## lanthanum uranium arsenide LaUAs₂ (P4/mmm)
MGGAC results
total magnetic moment per atom: 0.66 μ_B/atom

## InGa₃Se₃S, neutral vacant Se site (next to 1 Ga and 2 In) in a sheet, cell size N_atoms = 32
DFT-r2SCAN results
remark: doubtful
electron affinity (EA): 4.23 eV

## barium iron tantalum oxide Ba₃FeTa₂O₉ (P3̄m1), neutral vacant Ba site (site 1 of 2), relative to the pure elements, supercell of 30 atoms
WC results
remark: doubtful: it includes the strain energy of another functional's geometry
formation energy: 6.05 eV

## barium strontium tungsten oxide Ba₂SrWO₆ (C2/m), (010) slab, slab thickness = 9.0 Å
DFT-HSE06 results
computed energy gap: 3.64 eV

## LaAgPb intermetallic (P6₃mc), (112̄0) slab, slab thickness = 4.9 Å
DFT-r2SCAN results
average nearest-neighbor distance: 2.981 Å
film thickness (nucleus to nucleus): 2.755 Å
smallest interatomic separation: 2.962 Å

## Co₃NiCu₂ intermetallic (P6̄m2), (112̄0) slab, slab thickness = 4.9 Å
DFT-r2SCAN results
workfunction: 4.46 eV

## Zr₂Pd₉Cu intermetallic (P4/mmm), neutral vacant Zr site, relative to the pure elements, supercell of 24 atoms
rMS-RPBEl results
remark: doubtful: it includes the strain energy of another functional's geometry
formation energy: 5.35 eV

## AuCu₃ intermetallic (P6₃/mmc), neutral vacant Cu site, 24-atom host supercell, Au-rich regime
DFT-PBEsol results
remark: doubtful
formation energy: 0.86 eV

## NbFeNi₂ intermetallic (I4/mmm), (100) slab, slab thickness = 3.6 Å
HSEsol results
computed energy gap: 0.00 eV

## MgZn2SSe2 (I-4m2), (100) surface, 9.9 Å film
DFT-HSE06 results
average nearest-neighbor distance: 2.401 Å
film thickness (nucleus to nucleus): 8.435 Å
smallest interatomic separation: 2.292 Å

## ordered ZnS₀.₇₅Te₀.₂₅ (P4̄m2), neutral vacant S site (site 1 of 2), cell size N_atoms = 32
DD-r2SCANH results
computed max. energy gap near E_F: 2.163 eV
computed energy gap between occupied and unoccupied states: 2.163 eV

## potassium zinc antimonide K₄ZnSb₂ (R3̄m)
MACE-MPA-0 (machine-learned potential) results
Hill shear modulus: 5.95 GPa
VRH Young's modulus: 15.42 GPa
elastic tensor component C11: 22.30 GPa
elastic tensor component C12: 7.70 GPa
elastic tensor component C13: 6.91 GPa
elastic tensor component C33: 25.66 GPa

## Rh2O3(II)-type diiron trioxide, P substituting for O (site 1 of 2), 1 out of 24
r2SCAN+rVV10 results
maximum spin magnetic moment on a single atom: 4.041 Bohr magnetons

## Cd₃HgSe₂Te₂ (Cmm2), Sb substituting for Te, 1 out of 8
DFT-HSE06 results
computed max. energy gap near E_F: 0.651 eV
computed energy gap between occupied and unoccupied states: 0.000 eV

## V6Mo, (100) film, about 9 Å thick ({332} on the underlying cubic axes), with Ta for the outermost V
DFT-PBEsol results
workfunction: 3.79 eV

## hashemite (barium chromate(VI)), vanadium substituting for Cr, 1 out of 8
DFT-r2SCAN results
net spin magnetisation per cell: 1 Bohr magnetons
maximum spin magnetic moment on a single atom: 0.653 Bohr magnetons

## RhPdNiAl intermetallic (F4̄3m), Cu substituting for Ni, 1 out of 8
DFT-r2SCAN results
density of states within about 0.4 eV of the Fermi energy: 0.637 states/eV per atom
spin polarisation near the Fermi level: -61.16 %
net spin magnetisation per cell: 7.397 Bohr magnetons
maximum spin magnetic moment on a single atom: 0.923 Bohr magnetons

## Ba2SrO3 (Fddd), N substituting for O (site 1 of 2), 1 in 12
DFT (LDA) results
remark: doubtful: differences from other cells or methods may come from unequal k-meshes, smearings or other settings
maximum spin magnetic moment on a single atom: 0.529 Bohr magnetons

## SrPd₅Bi₂ intermetallic, (001) film, thickness: approx. 12 Å, indexing: ordered cell, substitution: Pb for outermost Bi
DFT-PBEsol results
density of states within about 0.2 eV of the Fermi energy: 0.818 states/eV per atom

## magnesium indium telluride (Ama2)
MS2 results
remark: doubtful: it includes the strain energy of another functional's geometry
formation energy per atom: -0.48 eV/atom

## LiAlP₂S₆ (C2/c), sheet, 1-layer
HSEsol results
electron affinity (EA): 3.26 eV

## SrAg4 (I4/mmm), (100) surface, 6.4 Å film
DFT-PBEsol results
workfunction: 3.58 eV

## La₂Co₃Ir₃Rh₄ intermetallic (Imm2)
DFT-PBEsol results
mean separation ⟨d⟩ between cobalt and its 8 closest neighbors: 2.562 Å

## Nb6VPd (I4/mmm), (100) surface, 11.4 Å film
DFT-HSE06 results
workfunction: 4.39 eV